Computed values

We ran r²SCAN+rVV10 on the reaction Si-C + H2S → Si-SH + H-C of one molecule with one Si-C bond in a-SiCN:H with 39 at.% H (modeled as Si₃₆N₂₂C₂₈H₅₄) (at one 1.85 Å bond picked as typical, with the attacked Si bonded to 1 H, 1 N and 2 C, and the leaving C to 1 H and 3 Si at angles of 106°, 110° and 116° to the bond, before the molecule comes) (remark: the glass is a bond-switching model) and found that its Bader atomic charge Q of the attacked silicon centre is 2.83 e and its AIM charge on the departing carbon atom is -2.12 e.